Computed values

With DFT (PBEsol), we obtain for SrAuZn in Pnma a volume of 23 Å³ per atom.
Calculations on Fe3Co2Ni7 in C2 with MEAM (force field) yield a volume of 11 Å³ per atom.